First-principles data

Task: estimate the DFT (PBEsol) result for Ni3AgSn3 (Cm).
Answer: density of states within about 0.2 eV of the Fermi level 0.512 states/eV per atom

Q: What does DFT (PBEsol) give for CoIr2Zr4 (No. 166) (+2% biaxial strain in the (0001) plane, other dimensions held)?
A: The density of states within about 0.2 eV of the Fermi level is 0.713 states/eV per atom, the spin polarisation near the Fermi level is 22.07 %, the largest spin moment on one atom is 0.996 μB, the energy relative to the unstrained cell is 15.41 meV/atom and the mean in-plane stress, positive in tension is 6.446 GPa.

Task: estimate the r2SCAN-L result for AlMn3Nb2 (No. 123) (on the lattice of V2Mn3Al).
Answer: density of states within about 0.2 eV of the Fermi level 0.736 states/eV per atom, spin polarisation near the Fermi level -54.91 % and largest spin moment on one atom 1.418 μB

Q: What does DFT-LDA give for W4Cr5 (No. 164)?
A: The density of states within about 0.2 eV of the Fermi level is 0.656 states/eV per atom.

When FeTe (P4/nmm) is measured, the ordered moment is 2 μB (for Fe, approximate value, slight excess Fe, neutron diffraction).
Task: estimate the r2SCAN meta-GGA result for FeTe (No. 87).
Answer: density of states within about 0.2 eV of the Fermi level 0.526 states/eV per atom, spin polarisation near the Fermi level 20.51 % and largest spin moment on one atom 3.040 μB

Q: What does HSE06 hybrid DFT give for In2Ta3Zr3 (No. 107) (on the lattice of Ta3Nb3In2)?
A: The density of states within about 0.2 eV of the Fermi level is 0.582 states/eV per atom.

Q: What does DFT-LDA give for Al3Zr2 (No. 43)?
A: The density of states within about 0.2 eV of the Fermi level is 0.592 states/eV per atom.

Q: What does DFT (PBEsol) give for CaRhP (P42/mmc)?
A: The density of states within about 0.2 eV of the Fermi level is 0.573 states/eV per atom.

Task: estimate the WC result for NiCo2W (No. 123) (remark: doubtful: the average over energy may be far from the value at the Fermi level itself, and can even change the other way).
Answer: density of states within about 0.2 eV of the Fermi level 0.525 states/eV per atom

Q: What does HSE06 hybrid DFT give for Pt5Y2P2 (No. 123) (on the lattice of Y2Rh5P2)?
A: The density of states within about 0.2 eV of the Fermi level is 0.210 states/eV per atom.

Task: estimate the DFT (PBEsol) result for In3Ag2Y2 (No. 12).
Answer: density of states within about 0.2 eV of the Fermi level 0.471 states/eV per atom

Q: What does HSE06 hybrid DFT give for alpha-Bi (-1.5% uniaxial strain along [11-20]) (remark: doubtful: the k-mesh, or the interpolation on it, may be too coarse)?
A: The density of states within about 0.2 eV of the Fermi level is 0.048 states/eV per atom.

Task: estimate the M06-SX result for MoCrB2 (No. 38).
Answer: density of states within about 0.2 eV of the Fermi level 0.302 states/eV per atom and mean Fermi velocity 7.272 10⁵ m/s

Task: estimate the rev-vdW-DF2 result for Zr5B4 (R-3m).
Answer: density of states within about 0.2 eV of the Fermi level 0.711 states/eV per atom

Task: estimate the rev-vdW-DF2 result for VSn2S4Se2 (P-3m1).
Answer: density of states within about 0.2 eV of the Fermi level 0.450 states/eV per atom, spin polarisation near the Fermi level 75.36 % and largest spin moment on one atom 1.280 μB

Task: estimate the r2SCAN meta-GGA result for Ni2AgCo7 (No. 156).
Answer: density of states within about 0.2 eV of the Fermi level 0.681 states/eV per atom, spin polarisation near the Fermi level -61.52 % and largest spin moment on one atom 1.981 μB